Computed values

PBE0-D3(BJ)/SMD//B3LYP-D4 with no outer waters run on aqueous conversion of [Bi(C6H5N3)(OH)(H2O)6]²⁺ (distorted dodecahedral, singlet, ligand bound by 1 ring N, protonated at ring N) to [Bi(C6H5N3)(OH)(H2O)4]²⁺ (pentagonal pyramidal, singlet, ligand bound by 1 ring N, protonated at ring N), balanced by liquid water; ligand, in any protonation state: benzotriazole (remark: not checked against measurements) finished: standard Gibbs free energy change at 25 °C = -21.1 kJ mol⁻¹
ωB97M-V/SMD//B3LYP-D4 with no outer waters run on the aqueous conversion of [NbO(H3SiO4)(OH)3(H2O)]⁻ (distorted octahedral, singlet, ligand bound by 1 O, protonated at O ×3) to [NbO(H2SiO4)(OH)2(H2O)]⁻ (octahedral, singlet, ligand bound by 2 O, protonated at O ×2), balanced by liquid water; ligand, in any protonation state: silicate (remark: not checked against measurements) finished: standard Gibbs free energy change at 25 °C = 12.2 kJ mol⁻¹
PBE0-D3(BJ)/SMD//B3LYP-D4 with no outer waters run on the aqueous conversion of [Y(C6H5O7)(H2O)5] (dodecahedral, singlet, ligand bound by 1 alcohol OH and 2 carboxyl O, protonated at coordinated alcohol O) to [Y(C6H5O7)(H2O)6] (capped square antiprismatic, singlet, ligand bound by 1 alcohol OH and 2 carboxyl O, protonated at coordinated alcohol O), balanced by liquid water; ligand, in any protonation state: citrate (remark: not checked against measurements) finished: standard Gibbs free energy change at 25 °C = 20.3 kJ mol⁻¹
r²SCAN-D4/SMD//B3LYP-D4 with no outer waters run on aqueous conversion of [Fe(C4H3O6)(H2O)3] (octahedral, sextet, ligand bound by 1 alcohol O and 2 carboxyl O, protonated at alcohol O) to [Fe(C4H4O6)(OH)(H2O)4] (octahedral, sextet, ligand bound by 1 carboxyl O, protonated at alcohol O ×2), balanced by liquid water; ligand, in any protonation state: L-tartrate (remark: not checked against measurements) finished: standard Gibbs free energy change at 25 °C = 26.1 kJ mol⁻¹
ωB97M-V/SMD//B3LYP-D4 with no outer waters run on aqueous conversion of [Co(NH3)5(H2O)]²⁺ (octahedral, quartet) to [Co(NH3)5(H2O)]²⁺ (octahedral, doublet) (remark: not checked against measurements) finished: standard Gibbs free energy change at 25 °C = 34.9 kJ mol⁻¹
PBE0-D3(BJ)/SMD//B3LYP-D4 with no outer waters run on aqueous conversion of [CoCl3(H2O)3]⁻ (distorted octahedral, quartet) to [CoCl3(H2O)]⁻ (tetrahedral, quartet), balanced by liquid water (remark: not checked against measurements) finished: standard Gibbs free energy change at 25 °C = -34.1 kJ mol⁻¹
PBE0-D3(BJ)/SMD//B3LYP-D4 with no outer waters run on the aqueous conversion of [GaF4(H2O)2]⁻ (octahedral, singlet) to [GaF4]⁻ (tetrahedral, singlet), balanced by liquid water (remark: not checked against measurements) finished: standard Gibbs free energy change at 25 °C = -28.0 kJ mol⁻¹
ωB97M-V/SMD//B3LYP-D4 with no outer waters run on the aqueous conversion of [Y(C5H7O2)(H2O)6]²⁺ (dodecahedral, singlet, ligand bound by 2 carbonyl O) to [Y(C5H7O2)(H2O)7]²⁺ (tricapped trigonal prismatic, singlet, ligand bound by 2 carbonyl O), balanced by liquid water; ligand, in any protonation state: acetylacetonate (remark: not checked against measurements) finished: standard Gibbs free energy change at 25 °C = 12.3 kJ mol⁻¹
ωB97M-V/SMD//B3LYP-D4 with 12 explicit outer waters and a learned potential's vibrations run on aqueous conversion of [Ag(C3H4N2)(OH)] (linear, singlet, ligand bound by 1 ring N, protonated at ring N) to [Ag(C3H3N2)(H2O)] (linear, singlet, ligand bound by 1 ring N), balanced by liquid water; ligand, in any protonation state: pyrazole (remark: not checked against measurements; unsure by about 10 kJ/mol) finished: standard Gibbs free energy change at 25 °C = 22.0 kJ mol⁻¹
PBE0-D3(BJ)/SMD//B3LYP-D4 with no outer waters run on the aqueous conversion of [Ba(H3SiO4)(H2O)7]⁺ (dodecahedral, singlet, ligand bound by 1 OH, protonated at O ×2 and coordinated O) to [Ba(H3SiO4)(H2O)6]⁺ (pentagonal bipyramidal, singlet, ligand bound by 1 O, protonated at O ×3), balanced by liquid water; ligand, in any protonation state: silicate (remark: not checked against measurements) finished: standard Gibbs free energy change at 25 °C = 4.4 kJ mol⁻¹
PBE0-D3(BJ)/SMD//B3LYP-D4 with no outer waters run on aqueous conversion of [Ru(OH)3(H2O)3]⁺ (octahedral, triplet) to [Ru(OH)3(H2O)2]⁺ (trigonal bipyramidal, singlet), balanced by liquid water (remark: not checked against measurements) finished: standard Gibbs free energy change at 25 °C = -8.5 kJ mol⁻¹
r²SCAN-D4/SMD//B3LYP-D4 with no outer waters run on aqueous conversion of [Ta(NO3)(OH)4(H2O)] (distorted octahedral, singlet, ligand bound by 1 O) to [Ta(NO3)(OH)4(H2O)] (pentagonal bipyramidal, singlet, ligand bound by 2 O), ligand, in any protonation state: nitrate (remark: not checked against measurements) finished: standard Gibbs free energy change at 25 °C = -3.6 kJ mol⁻¹
LC-ωPBE-D3(BJ)/SMD//B3LYP-D4 with no outer waters run on the aqueous conversion of [ZrCl(OH)(H2O)6]²⁺ (dodecahedral, singlet) to [ZrCl(OH)(H2O)4]²⁺ (octahedral, singlet), balanced by liquid water (remark: not checked against measurements) finished: standard Gibbs free energy change at 25 °C = -3.2 kJ mol⁻¹
ωB97M-V/SMD//B3LYP-D4 with 12 explicit outer waters and a learned potential's vibrations run on aqueous conversion of [RuO(HO2)2(O2)(H2O)] (trigonal bipyramidal, triplet, ligand bound by 3 O, protonated at O ×2) to [RuO(HO2)2(O2)(H2O)2] (octahedral, triplet, ligand bound by 3 O, protonated at O ×2), balanced by liquid water; ligand, in any protonation state: peroxide (remark: not checked against measurements; unsure by about 10 kJ/mol; a ligand is largely a radical, so the oxidation state is only formal; a structure keeps a stray imaginary mode) finished: standard Gibbs free energy change at 25 °C = 61.0 kJ mol⁻¹
PBE0-D3(BJ)/SMD//B3LYP-D4 with no outer waters run on aqueous conversion of [Ni(C4H4O5)(H2O)5] (octahedral, triplet, ligand bound by 1 carboxyl O, protonated at alcohol O) to [Ni(C4H4O5)(H2O)3] (octahedral, triplet, ligand bound by 1 alcohol OH and 2 carboxyl O, protonated at coordinated alcohol O), balanced by liquid water; ligand, in any protonation state: L-malate (remark: not checked against measurements) finished: standard Gibbs free energy change at 25 °C = -10.9 kJ mol⁻¹
LC-ωPBE-D3(BJ)/SMD//B3LYP-D4 with no outer waters run on aqueous conversion of [Si(C6H6O7)(OH)3]⁻ (trigonal bipyramidal, singlet, ligand bound by 1 alcohol O and 1 carboxyl O, protonated at carboxyl O ×2) to [Si(C6H5O7)(OH)2]⁻ (tetrahedral, singlet, ligand bound by 1 alcohol O and 1 carboxyl O, protonated at carboxyl O), balanced by liquid water; ligand, in any protonation state: citrate (remark: not checked against measurements) finished: standard Gibbs free energy change at 25 °C = 2.4 kJ mol⁻¹
r²SCAN-D4/SMD//B3LYP-D4 with no outer waters run on the aqueous conversion of [Al(C2H5O7P2)(OH)(H2O)3]⁻ (octahedral, singlet, ligand bound by 2 phosphoryl O, protonated at alcohol O and phosphoryl O) to [Al(C2H5O7P2)(OH)(H2O)2]⁻ (trigonal bipyramidal, singlet, ligand bound by 2 phosphoryl O, protonated at alcohol O and phosphoryl O), balanced by liquid water; ligand, in any protonation state: 1-hydroxyethane-1,1-diphosphonate (remark: not checked against measurements) finished: standard Gibbs free energy change at 25 °C = 7.2 kJ mol⁻¹
LC-ωPBE-D3(BJ)/SMD//B3LYP-D4 with no outer waters run on aqueous conversion of [RuF2(OH)3(H2O)]²⁻ (octahedral, doublet) to [RuF2(OH)3]²⁻ (square pyramidal, quartet), balanced by liquid water (remark: not checked against measurements) finished: standard Gibbs free energy change at 25 °C = 27.1 kJ mol⁻¹
ωB97M-V/SMD//B3LYP-D4 with no outer waters run on aqueous conversion of [MoO2(C6H5O2)2] (distorted octahedral, singlet, ligand bound by 2 phenolic O and 2 phenolic OH, protonated at coordinated phenolic O ×2) to [MoO(C6H4O2)(C6H5O2)(OH)] (octahedral, singlet, ligand bound by 3 phenolic O and 1 phenolic OH, protonated at coordinated phenolic O), balanced by liquid water; ligand, in any protonation state: catecholate (remark: not checked against measurements) finished: standard Gibbs free energy change at 25 °C = 7.6 kJ mol⁻¹
r²SCAN-D4/SMD//B3LYP-D4 with no outer waters run on conversion of singlet distorted octahedral [InCl3(H2O)3] to singlet trigonal bipyramidal [InCl3(H2O)2] in aqueous solution, balanced by liquid water (remark: not checked against measurements) finished: standard Gibbs free energy change at 25 °C = 6.1 kJ mol⁻¹
LC-ωPBE-D3(BJ)/SMD//B3LYP-D4 with no outer waters run on aqueous conversion of [La(H3SiO4)(H2O)7]²⁺ (square antiprismatic, singlet, ligand bound by 1 O, protonated at O ×3) to [La(H3SiO4)(H2O)5]²⁺ (octahedral, singlet, ligand bound by 1 O, protonated at O ×3), balanced by liquid water; ligand, in any protonation state: silicate (remark: not checked against measurements) finished: standard Gibbs free energy change at 25 °C = 6.9 kJ mol⁻¹
PBE0-D3(BJ)/SMD//B3LYP-D4 with no outer waters run on aqueous conversion of [Ru(C2H5O7P2)(H2O)4] (octahedral, doublet, ligand bound by 2 phosphoryl O, protonated at alcohol O and phosphoryl O) to [Ru(C2H6O7P2)(OH)(H2O)3] (octahedral, doublet, ligand bound by 2 phosphoryl O, protonated at alcohol O and phosphoryl O ×2), balanced by liquid water; ligand, in any protonation state: 1-hydroxyethane-1,1-diphosphonate (remark: not checked against measurements) finished: standard Gibbs free energy change at 25 °C = 6.2 kJ mol⁻¹
ωB97M-V/SMD//B3LYP-D4 with no outer waters run on aqueous conversion of [In(OH)2(H2O)4]⁺ (octahedral, singlet) to [In(OH)2(H2O)5]⁺ (pentagonal bipyramidal, singlet), balanced by liquid water (remark: not checked against measurements) finished: standard Gibbs free energy change at 25 °C = 13.1 kJ mol⁻¹
LC-ωPBE-D3(BJ)/SMD//B3LYP-D4 with no outer waters run on aqueous conversion of [CeF5(H2O)2]⁻ (pentagonal bipyramidal, singlet) to [CeF5(H2O)]⁻ (octahedral, singlet), balanced by liquid water (remark: not checked against measurements) finished: standard Gibbs free energy change at 25 °C = -17.8 kJ mol⁻¹